At the r²SCAN+U level, Cu<sub>16</sub>Cd<sub>7</sub>ZnO<sub>32</sub> [I-4, #82] shows a shear modulus G of 56 GPa and a Young's modulus (Y) of 149 GPa.
At the r2SCAN meta-GGA level, HfNb<sub>2</sub>C<sub>3</sub> [C2/m, #12] shows a shear modulus G of 211 GPa and a Young's modulus (Y) of 510 GPa.
At the r2SCAN meta-GGA level, Zr<sub>2</sub>NiGa<sub>8</sub> [P4/mmm, #123] shows a shear modulus G of 44 GPa and a Young's modulus (Y) of 115 GPa.
According to r²SCAN+rVV10, laitakarite (Bi4Se3) [R-3m] has a shear modulus G of 20 GPa and a Young's modulus (Y) of 51 GPa.
At the r2SCAN meta-GGA level, CuIn<sub>3</sub>Sb<sub>2</sub>Te<sub>2</sub> [P-4m2, #115] shows a shear modulus G of 22 GPa and a Young's modulus (Y) of 56 GPa.
According to r2SCAN meta-GGA, Li<sub>4</sub>Tb<sub>3</sub>Sn<sub>4</sub> [Immm, #71] has a shear modulus G of 40 GPa and a Young's modulus (Y) of 96 GPa.
At the r2SCAN meta-GGA level, CuZn2AlSe4 [I-4] shows a shear modulus G of 31 GPa and a Young's modulus (Y) of 80 GPa.
At the r²SCAN+rVV10 level, Sn<sub>2</sub>WO<sub>5</sub> [P2<sub>1</sub>/c, #14] shows a shear modulus G of 18 GPa and a Young's modulus (Y) of 45 GPa.
At the r2SCAN meta-GGA level, Mn<sub>8</sub>Ge [Fmmm, #69] shows a shear modulus G of 34 GPa and a Young's modulus (Y) of 89 GPa.
At the r2SCAN meta-GGA level, SrCuScS<sub>3</sub> [Cmcm, #63] shows a shear modulus G of 34 GPa and a Young's modulus (Y) of 87 GPa.
At the r2SCAN meta-GGA level, Nb<sub>3</sub>W<sub>5</sub> [R-3m, #166] shows a shear modulus G of 104 GPa and a Young's modulus (Y) of 276 GPa.
According to r²SCAN+U, Ca<sub>3</sub>Ni<sub>2</sub>O<sub>7</sub> [Cmc2<sub>1</sub>, #36] has a shear modulus G of 62 GPa and a Young's modulus (Y) of 160 GPa.
At the r²SCAN+rVV10 level, BaZn(SeO<sub>3</sub>)<sub>2</sub> [P2<sub>1</sub>/c, #14] shows a shear modulus G of 20 GPa and a Young's modulus (Y) of 50 GPa.
At the r²SCAN+rVV10 level, Cr3Si-type Nb<sub>3</sub>Al shows a shear modulus G of 36 GPa and a Young's modulus (Y) of 101 GPa.
According to r2SCAN meta-GGA, HoMoC<sub>2</sub> [Pnma, #62] has a shear modulus G of 115 GPa and a Young's modulus (Y) of 292 GPa.
According to r²SCAN+rVV10, AgAu<sub>7</sub> [Fm-3m, #225] has a shear modulus G of 25 GPa and a Young's modulus (Y) of 70 GPa.
At the r2SCAN meta-GGA level, LaThCo4 [R3m] shows a shear modulus G of 27 GPa and a Young's modulus (Y) of 73 GPa.
According to r²SCAN+rVV10, NaCuS<sub>2</sub> [P2<sub>1</sub>/c, #14] has a shear modulus G of 17 GPa and a Young's modulus (Y) of 44 GPa.
At the r2SCAN meta-GGA level, YAgGe [P-62m, #189] shows a shear modulus G of 57 GPa and a Young's modulus (Y) of 141 GPa.
According to r²SCAN+rVV10, tetragonal LiInO<sub>2</sub> has a shear modulus G of 66 GPa and a Young's modulus (Y) of 165 GPa.
According to r2SCAN meta-GGA, NbIrB<sub>3</sub> [Cmcm, #63] has a shear modulus G of 166 GPa and a Young's modulus (Y) of 424 GPa.
At the r2SCAN meta-GGA level, Mn<sub>13</sub>Fe<sub>3</sub> [P4/mmm, #123] shows a shear modulus G of 74 GPa and a Young's modulus (Y) of 180 GPa.
At the r2SCAN meta-GGA level, CuRu2O6 [P321] shows a shear modulus G of 107 GPa and a Young's modulus (Y) of 278 GPa.
According to r²SCAN+rVV10, ordered Sn<sub>0.125</sub>Ge<sub>0.875</sub> [P-43m, #215] has a shear modulus G of 48 GPa and a Young's modulus (Y) of 116 GPa.
According to r²SCAN+rVV10, Ba<sub>3</sub>Zn<sub>3</sub>(TeO<sub>6</sub>)(PO<sub>4</sub>)<sub>2</sub> [P321, #150] has a shear modulus G of 37 GPa and a Young's modulus (Y) of 99 GPa.
Measurements on Ca3Ga2Ge3O12 (Ia-3d) find a shear modulus of 71 GPa (garnet, single crystal, average from measured elastic constants, Brillouin scattering) and a Young's modulus of 186 GPa (garnet, single crystal, average from measured elastic constants, Brillouin scattering). At the r2SCAN meta-GGA level, Ca<sub>3</sub>Ga<sub>2</sub>Ge<sub>3</sub>O<sub>12</sub> garnet shows a shear modulus G of 81 GPa and a Young's modulus (Y) of 206 GPa.
According to r2SCAN meta-GGA, CuHf6N4 [R-3m] has a shear modulus G of 132 GPa and a Young's modulus (Y) of 327 GPa.
At the r2SCAN meta-GGA level, NaAu3Ge [Pa-3] shows a shear modulus G of 25 GPa and a Young's modulus (Y) of 68 GPa.
According to r²SCAN+rVV10, pseudocubic Si3P4 [P-43m] has a shear modulus G of 62 GPa and a Young's modulus (Y) of 148 GPa.
At the r²SCAN+rVV10 level, K<sub>2</sub>CdGeS<sub>4</sub> [I-42m, #121] shows a shear modulus G of 17 GPa and a Young's modulus (Y) of 43 GPa.
According to r2SCAN meta-GGA, PbGe<sub>2</sub>O<sub>6</sub> [P-31m, #162] has a shear modulus G of 98 GPa and a Young's modulus (Y) of 251 GPa.
At the r2SCAN meta-GGA level, CdInSbTe [R3m, #160] shows a shear modulus G of 18 GPa and a Young's modulus (Y) of 48 GPa.